First-principles data

crystal & space group & theory & DOS at E_F with SOC [per eV per atom] \\
\hline
Sr2PtGa & P21/m & r²SCAN & 0.57 \\
LiSc3Pa3S8 & R-3m & r²SCAN & 0.26 \\
Sc4AuAsTe2 & P2/m & r²SCAN & 0.63 \\
SrCa2PdPt8 & R-3m & r²SCAN & 0.60 \\